Sr₂MoO₄ in Pccn was studied in r²SCAN+U, where its E_f equals -2.77 eV/atom.
Ca3TiO5 in P21 (no spin) was studied in DFT (r2SCAN), where its ρ equals 3.44 g/cm³ and its E_coh per atom equals 6.04 eV/atom.
Bi₂Mg₂O₅ in Cmce (spin-unpolarized) was studied in r²SCAN+U+rVV10, where its calculated E_gap equals 3.11 eV.
Within DFT (r2SCAN), Sr₂YBiSe₅ in C2/m is found to have a ρ of 5.10 g/cm³, an energy above the lowest-energy combination of other phases of 27 meV atom⁻¹ and an E_coh per atom of 4.28 eV/atom.
Within r²SCAN+rVV10, the (102) surface of Ga2SnTe in I-42d is found to have a surface formation energy of 0.65 J m-2.
Within DFT (r2SCAN), CoRhPd₂ in P6̄m2 is found to have a largest atomic magnetic moment of 2.24 μB, a magnetization of 0.82 T, a magnitude of the spin polarization at the Fermi level of 62 % and an energetic preference for ferromagnetism over the lowest-lying alternative ordering of 64 meV per magnetic atom.
Within r²SCAN+U, Be₃AlCrVO₈ in P2₁/m is found to have a shear modulus of 135 GPa and a Young's modulus of elasticity of 337 GPa.
SnSe₃ in P2 was studied in r²SCAN+rVV10, where its atomic volume equals 27.4 Å³ per atom.
Within DFT (r2SCAN), ZnGaN₂ in P3m1 is found to have a magnetic moment of 0.00 μB per atom.
Sr₃Ca₅Mn₈O₂₄ in Pmc2₁ was studied in DFT (r2SCAN), where its ρ equals 5.09 g/cm³, its energy above the lowest-energy combination of other phases equals 24 meV atom⁻¹ and its E_coh per atom equals 5.35 eV/atom.
Ra₆Bi₂O₁₁ in I4̄ was studied in DFT (r2SCAN), where its E_f equals -2.18 eV/atom.
BiAlO₃ in P2₁2₁2₁ (spin-unpolarized) was studied in DFT (r2SCAN), where its ρ equals 6.39 g/cm³ and its E_coh per atom equals 5.13 eV/atom. In the lab, BiAlO3 (perovskite, R3c) shows a density of 8.201 g/cm³ (from unit-cell volume).
Ru₂O₅ in C2/m was studied in r²SCAN+rVV10, where its atomic volume equals 11.1 Å³ per atom.
Within DFT (r2SCAN), V2N in P-3m1 is found to have a ρ of 6.15 g/cm³, an energy above the lowest-energy combination of other phases of 60 meV atom⁻¹, an E_coh per atom of 5.74 eV/atom and a total DOS at the Fermi energy of 0.56 per eV per atom. Experimentally, V2N (P-31m) has a density of 5.99 g/cm³.
Rh₂Si₂Se in P2₁/c was studied in r²SCAN+rVV10, where its E_f equals -0.52 eV/atom.
MoF₃ in Cmcm was studied in r²SCAN+U, where its spin-spiral energy gain over the lowest collinear state equals 0.0 meV per magnetic atom, its twist rate of the spin spiral equals 0 ° per nm and its canting angle from collinear alignment of the spin spiral's closest spins that rotate relative to each other equals 0.00 deg.